Relaxed structures from a DFT study of Sc on Ga's site next to interstitial N in GaN (P63mc)

They can include metastable forms and reference structures, such as a clean host or a free molecule. Learned potentials proposed many of the starting structures, and made any amorphous part.

A periodic cell (Ga77N79Sc, net moment 1 μB), relaxed in HSE06:
157
Lattice="11.1438 -2.7574 5.1846 -1.592 -8.2721 10.3692 6.3679 -5.5148 -10.3692" pbc="T T T"
N 7.928 -6.423 -8.406
Ga 6.348 -7.35 -7.77
N 6.366 -7.351 -5.823
N 9.541 -7.359 -5.797
N 12.72 -7.339 -5.831
N 4.777 -4.595 -5.825
Ga 6.376 -9.185 -5.181
Ga 9.546 -9.194 -5.167
Ga 4.777 -6.434 -5.191
Ga 7.955 -6.436 -5.18
Ga 11.136 -6.426 -5.184
N 6.367 -9.193 -3.228
N 9.554 -9.203 -3.219
N 12.73 -9.189 -3.239
N 15.91 -9.181 -3.227
N 4.772 -6.452 -3.246
N 7.965 -6.455 -3.239
N 11.144 -6.432 -3.229
N 3.176 -3.663 -3.236
N 6.377 -3.716 -3.241
Ga 4.774 -10.107 -2.591
Ga 7.958 -10.108 -2.589
Ga 11.15 -10.116 -2.591
Ga 14.321 -10.103 -2.599
Ga 6.369 -7.352 -2.593
Ga 9.56 -7.362 -2.592
Ga 12.734 -7.354 -2.595
Ga 15.912 -7.347 -2.592
Ga 4.746 -4.616 -2.613
Ga 8.006 -4.619 -2.603
N 4.637 -4.697 -0.692
N 8.146 -4.722 -0.695
N 6.343 -12.85 -0.628
N 4.768 -10.103 -0.637
N 7.947 -10.078 -0.637
N 11.16 -10.128 -0.637
N 14.333 -10.1 -0.646
N 3.153 -7.392 -0.643
N 9.599 -7.401 -0.643
N 12.75 -7.358 -0.642
N 6.368 -7.345 -0.636
N 11.206 -4.603 -0.64
N 3.034 -1.815 -0.626
Ga 11.148 -11.955 0.013
Ga 4.752 -11.935 0.002
Ga 7.913 -11.887 0.007
Ga 14.35 -11.923 -0.002
Ga 6.354 -9.175 0.002
Ga 9.573 -9.213 0
Ga 12.741 -9.191 0
Ga 4.73 -6.48 -0.009
Ga 8.019 -6.493 -0.009
Ga 11.162 -6.438 -0.005
Ga 14.331 -6.431 -0.001
Sc 6.39 -3.838 0
Ga 3.161 -3.664 -0.001
Ga 1.482 -0.904 0.01
N 14.323 -11.955 1.95
N 9.555 -3.673 1.944
N 9.47 -14.647 2.047
N 4.766 -11.94 1.958
N 7.943 -11.929 1.957
N 11.138 -11.949 1.962
N 3.185 -9.192 1.959
N 6.363 -9.181 1.957
N 9.561 -9.193 1.951
N 12.739 -9.187 1.954
N 1.606 -6.427 1.953
N 4.77 -6.432 1.95
N 7.97 -6.438 1.95
N 11.146 -6.431 1.951
N 3.18 -3.664 1.96
N 6.373 -3.696 2.074
Ga 6.358 -12.859 2.595
Ga 12.73 -12.87 2.593
Ga 9.535 -12.821 2.641
Ga 4.776 -10.105 2.597
Ga 7.962 -10.093 2.583
Ga 11.152 -10.106 2.595
Ga 14.324 -10.117 2.591
Ga 3.188 -7.354 2.597
Ga 9.559 -7.354 2.591
Ga 6.369 -7.336 2.58
Ga 12.735 -7.348 2.599
Ga 1.592 -4.591 2.592
Ga 4.759 -4.597 2.621
Ga 7.978 -4.602 2.622
Ga 11.144 -4.592 2.585
Ga 3.138 -1.84 2.632
Ga 6.327 -1.829 2.565
N 14.311 -15.618 4.543
N 6.378 -12.87 4.546
N 12.725 -12.877 4.543
N 7.98 -10.107 4.527
N 11.149 -10.11 4.545
N 9.544 -7.354 4.543
N 6.372 -7.334 4.53
N 12.705 -7.348 4.55
N 1.594 -4.594 4.549
N 11.081 -4.595 4.538
N 9.553 -12.849 4.576
N 1.619 -10.11 4.551
N 4.794 -10.112 4.56
N 3.2 -7.358 4.554
N 4.757 -4.603 4.57
N 7.951 -4.598 4.568
Ga 6.405 -9.171 5.134
Ga 12.715 -14.708 5.183
Ga 4.782 -11.968 5.171
Ga 14.31 -11.966 5.188
Ga 7.961 -11.935 5.187
Ga 11.149 -11.941 5.195
Ga 3.196 -9.191 5.19
Ga 9.565 -9.188 5.179
Ga 12.734 -9.184 5.182
Ga 1.619 -6.429 5.192
Ga 4.783 -6.437 5.193
Ga 7.963 -6.432 5.188
Ga 11.126 -6.43 5.184
Ga 6.353 -3.668 5.166
Ga 9.52 -3.667 5.192
N 12.731 -14.703 7.138
N 7.981 -11.938 7.129
N 11.159 -11.943 7.144
N 6.446 -9.163 7.071
N 9.585 -9.182 7.13
N 1.598 -6.436 7.147
N 4.782 -6.445 7.149
N 7.971 -6.427 7.14
N 11.144 -6.425 7.139
N 3.214 -9.203 7.167
Ga 4.869 -10.114 7.595
Ga 9.568 -12.867 7.778
Ga 12.741 -12.868 7.783
Ga 1.592 -10.106 7.799
Ga 8.004 -10.106 7.765
Ga 11.166 -10.106 7.778
Ga 0 -7.35 7.785
Ga 3.189 -7.354 7.788
Ga 6.385 -7.349 7.767
Ga 9.561 -7.349 7.777
N 5.287 -10.239 9.493
N 8.083 -10.114 9.716
N 11.194 -10.11 9.73
N 3.142 -7.28 9.74
N 6.391 -7.324 9.724
N 9.566 -7.346 9.732
N 4.107 -10.261 10.113
Ga 8.014 -11.964 10.35
Ga 11.176 -11.946 10.373
Ga 9.627 -9.183 10.374
Ga 6.57 -9.123 10.366
Ga 2.849 -8.999 10.501
N 11.152 -11.94 12.325
N 6.359 -9.193 12.296
N 9.555 -9.188 12.328
Ga 7.956 -10.114 12.958

A periodic cell (Ga77N79Sc, charge -1), relaxed in HSE06:
157
Lattice="11.1438 -2.7574 5.1846 -1.592 -8.2721 10.3692 6.3679 -5.5148 -10.3692" pbc="T T T"
N 7.986 -6.474 -8.419
Ga 6.363 -7.339 -7.78
N 6.362 -7.352 -5.828
N 9.545 -7.364 -5.827
N 12.702 -7.36 -5.83
N 4.747 -4.626 -5.801
Ga 6.376 -9.189 -5.195
Ga 4.766 -6.454 -5.174
Ga 7.957 -6.452 -5.175
Ga 11.13 -6.442 -5.183
N 6.389 -9.182 -3.251
N 6.366 -3.683 -3.267
N 9.545 -9.198 -3.227
N 12.714 -9.206 -3.229
N 15.888 -9.229 -3.233
N 4.772 -6.444 -3.227
N 7.944 -6.437 -3.229
N 11.08 -6.436 -3.232
N 14.161 -6.442 -3.226
N 3.182 -3.683 -3.232
Ga 4.79 -10.069 -2.614
Ga 7.956 -10.119 -2.584
Ga 11.131 -10.125 -2.589
Ga 14.301 -10.14 -2.594
Ga 6.363 -7.354 -2.584
Ga 9.518 -7.361 -2.584
Ga 12.642 -7.367 -2.582
Ga 15.705 -7.421 -2.553
Ga 4.781 -4.599 -2.609
Ga 7.957 -4.593 -2.613
N 6.512 -12.959 -0.71
N 4.782 -9.945 -0.702
N 4.789 -4.596 -0.654
N 7.968 -4.586 -0.658
N 11.148 -4.604 -0.65
N 7.959 -10.119 -0.631
N 11.141 -10.116 -0.636
N 14.317 -10.118 -0.642
N 9.546 -7.358 -0.632
N 12.715 -7.362 -0.628
N 3.168 -7.314 -0.641
N 6.385 -7.32 -0.641
N 3.213 -1.87 -0.648
Sc 4.781 -11.921 -0.067
Ga 7.988 -11.972 0.015
Ga 11.166 -11.956 0.001
Ga 14.329 -11.954 -0.01
Ga 3.185 -9.155 0.016
Ga 6.379 -9.158 0.018
Ga 9.547 -9.199 0.008
Ga 12.728 -9.197 0.005
Ga 4.78 -6.429 -0.006
Ga 7.965 -6.417 0
Ga 11.133 -6.436 0.007
Ga 14.312 -6.436 0.002
Ga 3.197 -3.692 -0.01
Ga 6.376 -3.676 -0.011
Ga 1.627 -0.942 -0.012
N 4.038 -11.698 1.82
N 5.514 -11.7 1.822
N 9.57 -14.717 1.947
N 14.337 -11.938 1.933
N 4.781 -6.401 1.95
N 3.193 -3.686 1.944
N 6.381 -3.672 1.945
N 9.563 -3.686 1.925
N 8.127 -11.958 1.959
N 11.21 -11.946 1.953
N 9.557 -9.189 1.958
N 12.735 -9.187 1.955
N 3.152 -9.076 1.956
N 6.405 -9.081 1.958
N 1.567 -6.396 1.953
N 7.983 -6.402 1.951
N 11.144 -6.433 1.957
Ga 6.583 -12.938 2.631
Ga 9.649 -12.881 2.602
Ga 12.776 -12.874 2.601
Ga 7.938 -10.119 2.57
Ga 11.146 -10.112 2.592
Ga 14.322 -10.108 2.598
Ga 4.777 -10.023 2.582
Ga 9.551 -7.354 2.59
Ga 12.733 -7.352 2.592
Ga 3.171 -7.289 2.591
Ga 6.384 -7.296 2.594
Ga 1.585 -4.572 2.585
Ga 4.787 -4.582 2.59
Ga 7.974 -4.582 2.592
Ga 11.149 -4.593 2.587
Ga 3.208 -1.862 2.588
Ga 6.381 -1.841 2.592
N 14.192 -15.713 4.473
N 1.601 -10.12 4.531
N 4.775 -10.108 4.535
N 7.958 -10.117 4.537
N 11.144 -10.113 4.547
N 9.551 -7.357 4.546
N 3.185 -7.341 4.545
N 12.73 -7.341 4.544
N 1.594 -4.59 4.536
N 4.772 -4.596 4.544
N 7.938 -4.626 4.544
N 11.144 -4.591 4.545
N 6.397 -12.896 4.569
N 9.574 -12.876 4.558
N 12.752 -12.874 4.555
N 6.362 -7.352 4.551
Ga 4.775 -11.96 5.128
Ga 12.717 -14.726 5.2
Ga 11.162 -11.953 5.194
Ga 7.979 -11.949 5.187
Ga 3.184 -9.19 5.167
Ga 6.367 -9.198 5.169
Ga 9.548 -9.198 5.175
Ga 12.725 -9.175 5.185
Ga 1.597 -6.427 5.175
Ga 4.776 -6.432 5.184
Ga 7.954 -6.449 5.185
Ga 11.139 -6.426 5.181
Ga 3.184 -3.681 5.188
Ga 6.362 -3.678 5.182
Ga 9.522 -3.694 5.175
N 7.964 -11.944 7.139
N 11.144 -11.942 7.144
N 3.184 -9.195 7.125
N 6.367 -9.201 7.127
N 9.55 -9.19 7.132
N 7.953 -6.455 7.138
N 1.61 -6.43 7.118
N 4.777 -6.441 7.135
N 11.134 -6.421 7.136
Ga 9.555 -12.87 7.767
Ga 12.764 -12.874 7.752
Ga 1.598 -10.117 7.77
Ga 4.774 -10.122 7.754
Ga 7.963 -10.108 7.773
Ga 11.143 -10.107 7.774
Ga 0.042 -7.381 7.752
Ga 3.189 -7.36 7.775
Ga 6.362 -7.368 7.767
Ga 9.553 -7.356 7.774
N 4.786 -10.118 9.71
N 7.971 -10.107 9.729
N 11.146 -10.11 9.732
N 3.228 -7.361 9.722
N 6.381 -7.359 9.715
N 9.559 -7.357 9.731
Ga 7.968 -11.951 10.349
Ga 11.152 -11.96 10.346
Ga 3.197 -9.196 10.358
Ga 6.369 -9.193 10.353
Ga 9.559 -9.192 10.385
N 11.151 -11.972 12.293
N 6.365 -9.185 12.298
N 9.562 -9.19 12.354
Ga 7.935 -10.13 12.937
